non-crystalline Ga-Zn oxide of metal composition Ga:Zn = 1:1, O atom (bonded to 2 Ga and 1 Zn; 3.47 Å from the defect) at interstitial H (charge -1; as H on metal; nearest metals Zn at 1.7 Å, Zn at 1.7 Å, Ga at 3.1 Å, Ga at 3.2 Å and Ga at 3.4 Å) by r²SCAN (remark: not checked against measurements; a learned potential made the glass; usually not the lowest form at this charge; without the cell's charged background, about 0.2 eV higher per unit of positive charge; with the core hole its sign may differ) => initial-state O 1s core-level shift (CLS) from the mean O binding energy in the defect-free film -0.17 eV, defect-induced initial-state shift in the O 1s binding energy of the same atom -0.06 eV
amorphous In-Ga-Zn oxide (In:Ga:Zn = 10:1:1), O atom (bonded to 2 In, 1 Ga and 1 Zn; 3.33 Å from the defect) at an O vacancy holding two H (charge +2; as one H on metal and a hydroxyl; the missing O was bonded to 3 In and 1 Ga; nearest metals Ga at 1.8 Å, In at 2.2 Å, In at 2.5 Å, In at 2.8 Å and In at 3.6 Å) by HSE06 on r²SCAN geometries (remark: such values missed their lab check; a learned potential made the glass; includes a lasting rearrangement of the glass) => C_Q (e²qQ/h) of ¹⁷O 2.26 MHz
aqueous conversion of [Zr(C4H5NO4)(OH)2(H2O)2] (pentagonal bipyramidal, singlet, ligand bound by 1 amine N and 2 carboxyl O) to [Zr(C4H5NO4)(OH)2(H2O)] (octahedral, singlet, ligand bound by 1 amine N and 2 carboxyl O), balanced by liquid water; ligand, in any protonation state: iminodiacetate by ωB97M-V/SMD//B3LYP-D4 with no outer waters (remark: not checked against measurements) => ΔG°(25 °C) 9.5 kJ/mol
Mo(110) (clean surface), surface Mo atom (bonded to 10 Mo, and to C of the adsorbate; level with the adsorbate-free surface's top heavy atom) beside intact adsorbed Hf(NEt2)4, adsorbed at an areal density of 0.65/nm² by RPBE ΔSCF on r²SCAN+rVV10 geometries (remark: its lab check passed, but had no case like this) => Mo 3d5/2 binding energy (referenced to the Fermi level, calibrated to one measured line) 227.64 eV, molybdenum 3d5/2 core-electron binding energy shift (ΔCEBE) from the same level in the substrate -0.26 eV
dissociation of adsorbed SiI₃ into adsorbed SiI₂ and I on Mo/Si-terminated tetragonal MoSi₂(110) by harmonic transition-state theory on r²SCAN+rVV10//rev-vdW-DF2 (remark: the same calculation in rev-vdW-DF2 missed its lab check on barriers) => log10(k1/s⁻¹), forward step, T = 200 °C 8.5, log10(k1/s⁻¹), forward step, T = 300 °C 9.3, log10(k1/s⁻¹), forward step, T = 400 °C 9.8, base-10 logarithm of the per-site reverse rate constant in s⁻¹ at 300 °C and unit coverages 7.3
interstitial O in amorphous Ga2O3, at a site where it rests at charge 0 as a peroxide ion, with O bonded to Ga at 1.97 Å, Ga at 1.98 Å, and O bonded to Ga at 1.94 Å, Ga at 1.95 Å by HSE06 (relaxed in HSE06) (remark: a learned potential made the glass; not checked against measurements, and a related check on crystals missed; one site in one model; includes a lasting rearrangement of the glass) => (-/2-) defect level below the bottom of the conduction band 2.06 eV, (0/2-) defect level above the top of the valence band 1.94 eV, (-/2-) defect level above the top of the valence band 1.55 eV
the gas-phase ligand exchange Ir(acac)(cod) + BCl3 → Ir(cod)Cl + BCl2OC(CH3)(CHC(CH3)(O)), acac: acetylacetonate, cod: 1,5-cyclooctadiene by ωB97X-D3(BJ) => S(TS) − ΣS(isolated starting reactants) at 298 K and 1 bar for step 1 of 2 on the singlet path -174.1 J/(mol K), zero-point vibrational energy (ZPVE) of the transition state relative to the separated reactants for singlet step 1 of 2 0.3 kJ/mol
solid Cr(C7H5F3)(C7H5N) (C7H5F3 has SMILES FC(F)(F)c1ccccc1, C7H5N has SMILES N#Cc1ccccc1), molecular solid, P21/c, 4 f.u. per primitive cell by PBE0-D4//rev-vdW-DF2 (remark: the same calculation in rev-vdW-DF2 missed its lab check on differences between like compounds) => static sublimation energy without vibrational contributions 102.2 kJ/mol, ΔH_sub(298 K) 96.8 kJ/mol, DFT-D4 dispersion term in the electronic sublimation energy 92.9 kJ/mol
gaseous P(OEt)3, name: triethoxyphosphine by binary-encounter-Bethe (BEB) theory on G0W0 levels//ωB97X-D3(BJ) (remark: not checked against measurements) => ionization rate constant Kiz for Maxwellian electrons at Te = 2 eV 4.7e-16 m³/s, ionization rate constant Kiz for Maxwellian electrons at Te = 3 eV 4.1e-15 m³/s, ionization rate constant Kiz for Maxwellian electrons at Te = 5 eV 2.9e-14 m³/s, ionization rate constant Kiz for Maxwellian electrons at Te = 10 eV 1.6e-13 m³/s
GaAlAs₂:Si (P-4m2, 12.5% of Al sites, [Si] = 1.4×10²¹ cm⁻³), ordered alloy, periodic dopants in charge state q = 0, undoped lattice parameters from r2SCAN, w/o SOC by r²SCAN (remark: the same calculation in HSE06 missed its lab check) => calculated carrier-induced bandgap shift at matched electron density (undoped host, uniform neutralising background) -0.006 eV
amorphous InGaZnO4 (cooled at 3 K/ps), Ga atom (bonded to 4 O; 3.39 Å from the defect) at an O vacancy with one H 3.7 Å away (charge -1; as H on metal; the missing O was bonded to 1 In, 1 Ga and 2 Zn; the metals nearest to the vacant site are Ga at 1.2 Å, Ga at 1.7 Å, Ga at 2.8 Å, Zn at 3.0 Å and In at 3.3 Å) by HSE06 on r²SCAN geometries (remark: such values missed their lab check; a learned potential made the glass; it may ionize in a larger cell; metals trap two of the electrons, and in HSE06 such forms are almost never as stable as charge +1) => C_Q (e²qQ/h) of ⁷¹Ga -11.2 MHz
bare GaN(10-10) surface, C atom (in CH3Ga; bonded to 3 H and Ga) of reacted GaMe3 (split into CH3Ga (on Ga and N) and 2 × CH3 (on Ga)), adsorbed at an areal density of 1.01/nm² by r²SCAN ΔSCF on r²SCAN+rVV10 geometries (remark: not checked against measurements; other products may be lower) => ΔBE(C 1s) vs. C bonded to 3 H and Ga in GaMe3(g) 0.18 eV, initial-state contribution to the C 1s core-level shift relative to C bonded to 3 H and Ga in gaseous GaMe3 1.65 eV, final-state (screening) contribution to the C 1s core-level shift relative to C bonded to 3 H and Ga in gaseous GaMe3 -1.47 eV